Calculated properties

ordered AlP0.5As0.5 (No. 160) / LDA / ΔE_f -0.6 eV atom⁻¹
mercury antimonide (Hg4Sb) (No. 166) / r²SCAN (remark: doubtful: it includes the strain energy of another functional's geometry) / ΔE_f 0.2 eV atom⁻¹
zirconium vanadium nitride (Zr4VN5) (No. 166) / TPSS (remark: doubtful: it includes the strain energy of another functional's geometry) / ΔE_f -1.6 eV atom⁻¹
Ca2TiPbO6 (P4/mmm) / PBE / ΔE_f -2.2 eV atom⁻¹
As2 Cd1 Co2 O8 (No. 70) / PBE+U / ΔE_f -1.5 eV atom⁻¹
ThCo2 (P6/mmm) / rVV10 / ΔE_f -0.3 eV atom⁻¹
Mo3Ti (Pm-3n) / PBE / ΔE_f 0.0 eV atom⁻¹
bismuth scandium nitride (BiSc2N3) (No. 71) / PBE / ΔE_f -0.9 eV atom⁻¹